pristine W(110), surface W atom (bonded to 10 W, and to C of the adsorbate; level with the adsorbate-free surface's top heavy atom; one of 2 alike) beside reacted Mo(CO)6 (split into C5MoO5 (on W) and CO (on W)), 0.88 nm⁻² coverage | r2SCAN on r2SCAN+rVV10 geometries (remark: other products may be lower) | ground-state partial charge on W from Bader analysis 0.07 e | final-state Bader charge of W, including the core-hole charge -0.50 e